formula, case, theory, remark, result
"thermal ALD of rhodium films on the (111) face of rhodium by successive exposures to [Rh(η5-C5H4Et)(η4-1,3-cyclohexadiene)], O2 and CH3OH", "doses: 10 Pa for 2 s then 100 Pa for 10 s then 100 Pa for 10 s, with 5 s purges, chd: 1,3-cyclohexadiene", a mean-field microkinetic model on optB88-vdW//rev-vdW-DF2 (worse than guessing on published processes), "this model missed its lab check; the model has no sink for the precursor's carbon, so any that stays limits growth; self-limited growth", net Rh growth per cycle (200 °C) 2.0 atoms/nm²; net Rh growth per cycle (300 °C) 2.2 atoms/nm²; net Rh growth per cycle (400 °C) 1.5 atoms/nm²
"thermal ALD of RhSi on Si-terminated MnP-type RhSi(011) (axes b < a < c) from Rh(Me-amd)(CO)2, then SiH2I2", "doses: 10 Pa for 2 s then 100 Pa for 10 s, with 5 s purges, Me-amd: N,N'-dimethylacetamidinate", a mean-field microkinetic model on RPBE//rev-vdW-DF2 (worse than guessing on published processes), "this model missed its lab check; growth from the precursor alone may be false; the precursor already loosens a ligand as it lands; the model has no sink for the precursor's carbon, so any that stays limits growth; no growth of RhSi, with solid C favoured; that may be false, as this functional puts deposition too far uphill; not yet steady", net Rh growth per cycle (100 °C) 0.018 atoms/nm²; net Si growth per cycle (100 °C) 0.00 atoms/nm²